Calculated properties

HISS gives Bi2Rh2SeS in P21, monoclinic a highest zone-centre vibration of the computed cell of 324.8 cm⁻¹ and an energy of mixing from RhBiSe and RhBiS in the P213 structure of 9.217 meV/atom. PBEsol gives WSrBa2O6 in C2/m, monoclinic a highest zone-centre vibration of the computed cell of 797.0 cm⁻¹. r2SCAN predicts that SnHgAg2S2TeSe in Cm, monoclinic has a highest zone-centre vibration of the computed cell of 305.5 cm⁻¹ and an energy of mixing from Ag2HgSnS2Se2 and Ag2HgSnS2Te2 in the Fmm2 structure of -0.872 meV/atom. r2SCAN predicts that LuSF in Cmcm, orthorhombic has a highest zone-centre vibration of the computed cell of 420.9 cm⁻¹. MACE-MPA-0 (machine-learned potential) gives AlRhIrSc in I-4m2, tetragonal a highest zone-centre vibration of the computed cell of 323.9 cm⁻¹. PET-OMat-S (machine-learned potential) predicts that Pd3NiLa2As4 in C222, orthorhombic has a highest zone-centre vibration of the computed cell of 219.4 cm⁻¹ and an energy of mixing from LaNi2As2 and LaPd2As2 in the I4/mmm structure of 11.74 meV/atom. r²SCAN+D3(BJ) gives RhBa4AsBrCl in P2/m, monoclinic a highest zone-centre vibration of the computed cell of 155.8 cm⁻¹ and an energy of mixing from Ba4RhAsBr2 and Ba4RhAsCl2 in the P2/m structure of -2.207 meV/atom. GFN1-xTB (tight binding) predicts that SnGe3 in Cm has a highest zone-centre vibration of the computed cell of 248.3 cm⁻¹. PBEsol predicts that Mo2Y5LaO12 in P1, triclinic has a highest zone-centre vibration of the computed cell of 606.2 cm⁻¹, a largest spin moment on one atom of 1.834 μB and an energy of mixing from Y3MoO6 and La3MoO6 in the R-3 structure of 5.885 meV/atom. PET-OMat-S (machine-learned potential) predicts that TiZrSb in I4/mmm has a highest zone-centre vibration of the computed cell of 247.2 cm⁻¹. r2SCAN predicts that Ga2Se2S in Cm, monoclinic has a highest zone-centre vibration of the computed cell of 373.1 cm⁻¹ and an energy of mixing from Ga2S3 and Ga2Se3 in the Cm structure of 6.686 meV/atom. r2SCAN gives BaHCl2 in P2/m a highest zone-centre vibration of the computed cell of 4385 cm⁻¹. LDA gives Sn2Cs2Br3Cl2I in Amm2, orthorhombic a highest zone-centre vibration of the computed cell of 150.1 cm⁻¹. r2SCAN predicts that BaSeI in C2/m, monoclinic has a highest zone-centre vibration of the computed cell of 275.4 cm⁻¹. MACE-MPA-0 (machine-learned potential) gives V5Mo in P2/m a highest zone-centre vibration of the computed cell of 283.2 cm⁻¹. PET-MAD-S 1.6+D3(BJ) (machine-learned potential) predicts that CsRb2GaF6 in P-1 has a highest zone-centre vibration of the computed cell of 518.5 cm⁻¹ and an energy of mixing from Rb3GaF6 and Cs3GaF6 in the P-1 structure of 24.79 meV/atom. PET-OMat-S (machine-learned potential) predicts that NbZrGe in I4/mmm, tetragonal has a highest zone-centre vibration of the computed cell of 288.2 cm⁻¹. HSE06+D3 predicts that BSeCl in Amm2, orthorhombic has a highest zone-centre vibration of the computed cell of 1045 cm⁻¹. PET-OMAD-S (machine-learned potential) predicts that ZrS2 in P21/c has a highest zone-centre vibration of the computed cell of 384.1 cm⁻¹. HSE06 gives K2Cu2SeS in C2/m a highest zone-centre vibration of the computed cell of 283.9 cm⁻¹ and an energy of mixing from KCuSe and KCuS in the P63/mmc structure of 2.428 meV/atom. HSE06 predicts that Ba4Se3SI4 in C2, monoclinic has a highest zone-centre vibration of the computed cell of 394.8 cm⁻¹ and an energy of mixing from BaSI and BaSeI in the C2/m structure of 4.550 meV/atom. SevenNet-0 (machine-learned potential) gives CdMn2V in Cmmm, orthorhombic (remark: doubtful: it relaxed to a cell whose proportions differ from the given one's by over 8%) a highest zone-centre vibration of the computed cell of 232.7 cm⁻¹. MACE-MPA-0 (machine-learned potential) predicts that fergusonite LuNbO4 in C2/c has a highest zone-centre vibration of the computed cell of 785.9 cm⁻¹. PBEsol gives TlRb2CO3F in P21/m, monoclinic a highest zone-centre vibration of the computed cell of 1438 cm⁻¹. r2SCAN predicts that PbZrHf2O8 in I-4, tetragonal has a highest zone-centre vibration of the computed cell of 693.4 cm⁻¹. r2SCAN predicts that In5AlSbAs5 in P1, triclinic has a highest zone-centre vibration of the computed cell of 315.0 cm⁻¹ and an energy of mixing from In6SbAs5 and Al6SbAs5 in the Cm structure of 5.473 meV/atom. vdW-DF2 gives ZnHgMg2Te4 in I-42m, tetragonal a highest zone-centre vibration of the computed cell of 235.5 cm⁻¹. PET-OMAD-S (machine-learned potential) gives Ga2Zr2La in Fmmm, orthorhombic a highest zone-centre vibration of the computed cell of 214.3 cm⁻¹. HSE12 predicts that Ta4Nb2Mo in Cmmm (remark: doubtful: differences from other cells or methods may come from unequal k-meshes, smearings or other settings) has a highest zone-centre vibration of the computed cell of 325.1 cm⁻¹. r2SCAN gives BaBiO2I in Cmcm a highest zone-centre vibration of the computed cell of 528.3 cm⁻¹. r²SCAN+D3(BJ) gives Ca4O4Br3Cl in Cm a highest zone-centre vibration of the computed cell of 890.0 cm⁻¹ and an energy of mixing from CaOCl and CaOBr in the C2/m structure of 0.642 meV/atom. MACE-MPA-0+D3(BJ) (machine-learned potential) predicts that germanium dioxide in I-4m2, tetragonal has a highest zone-centre vibration of the computed cell of 863.0 cm⁻¹.